At the GGA-PBEsol level, NiMn$_2$PdPt$_2$Fe$_2$ in C2/m shows a N(E) within ~0.2 eV of E$_F$ of 1.062 states/eV per atom, a spin polarisation near the Fermi level of -31.04 %, a G$_{Hill}$ of 83.03 GPa, an E$_{VRH}$ of 214.8 GPa, a maximum local spin moment of 3.245 μB and a VRH Poisson's ratio of 0.294.
At the DFT-LDA level, the Al-Zr-In compound AlZr$_4$In$_5$ in P4/mmm shows a N(E) within ~0.2 eV of E$_F$ of 0.611 states/eV per atom.
At the HSE level, W3As4 in I4/mmm shows a N(E) within ~0.2 eV of E$_F$ of 0.519 states/eV per atom.
According to r²SCAN, Y$_2$Ni$_4$AlSi$_3$ (yttrium nickel aluminum silicide) in P$\bar{4}$m2 (-0.8% biaxial strain parallel to (001)) (remark: doubtful) has a N(E) within ~0.2 eV of E$_F$ of 0.516 states/eV per atom.
According to GGA-PBEsol, the Mg-Pd-Zn compound MgPd$_2$Zn in Fm$\bar{3}$m has a N(E) within ~0.2 eV of E$_F$ of 0.429 states/eV per atom and a mean Fermi speed of 6.935 10⁵ m/s.
At the TM level, rock-salt TiC in Fm-3m shows a N(E) within ~0.2 eV of E$_F$ of 0.143 states/eV per atom.
According to SOGGA11, the Sr-Pd-Ga compound SrPd$_5$Ga$_2$ in Immm (-2.4% biaxial strain parallel to (100)) has a N(E) within ~0.2 eV of E$_F$ of 0.285 states/eV per atom.
At the MS0 level, CoAu$_7$Si$_2$ (cobalt gold silicide) in I4/mmm (remark: doubtful: the run may have ended in a false, metastable or unconverged electronic or spin state) shows a N(E) within ~0.2 eV of E$_F$ of 0.910 states/eV per atom, a spin polarisation near the Fermi level of -64.83 % and a maximum local spin moment of 2.162 μB.